r2SCAN gives the 193Ir Mössbauer spectrum of Ir2RhMg3Y3 (#189) a nuclear quadrupole splitting of Ir of 2.20 mm/s, an Ir-site Vzz of 14.3 ×10²¹ V/m² and an Ir quadrupolar asymmetry parameter ηQ of 0.00.

HSE06 predicts that V7SrO12 (#12) has a theoretical E_gap of 0.83 eV.

r2SCAN+rVV10 predicts that TcAg2Br4F2 (#2) has an energy separation to the next valence band of the same spin of 0.10 eV.

HSE06 gives Sr4PSe2 (#63) a theoretical E_gap of 0.62 eV.

r2SCAN+rVV10 predicts that the 197Au Mössbauer spectrum of AlAu2BaSe4 (#23) has a nuclear quadrupole splitting of Au of -2.32 mm/s, an Au-site Vzz of -21.8 ×10²¹ V/m² and an Au quadrupolar asymmetry parameter ηQ of 0.12.

r2SCAN predicts that the 193Ir Mössbauer spectrum of IrK2Cs2O4 (#12) has a nuclear quadrupole splitting of Ir of 8.29 mm/s, an Ir-site Vzz of 53.7 ×10²¹ V/m² and an Ir quadrupolar asymmetry parameter ηQ of 0.01.

r2SCAN gives the 193Ir Mössbauer spectrum of IrYGe (#129) a nuclear quadrupole splitting of Ir of -0.88 mm/s, an Ir-site Vzz of -5.74 ×10²¹ V/m² and an Ir quadrupolar asymmetry parameter ηQ of 0.00.

HSE06 predicts that rhombohedral Bi2Se3 has a theoretical minimum vertical gap between the valence and conduction bands of 1.27 eV. Experiment gives Bi2Se3 (R-3m) a band gap of 0.27 eV (tetradymite, 298 K).